Within PET-MAD-S 1.6 (machine-learned potential), tetragonal MgGa₂Se₄ (I4̄2m) (remark: without LO-TO splitting) is found to have a highest phonon wavenumber at q = 0 (without LO–TO splitting) of 291 1/cm.

Within PET-OMat-S (machine-learned potential), rhombohedral Au₂SnSb (R3̄m) (biaxially strained by -1.5% in the (112̄0) plane) (remark: without LO-TO splitting) is found to have a highest phonon wavenumber at q = 0 (without LO–TO splitting) of 125 1/cm.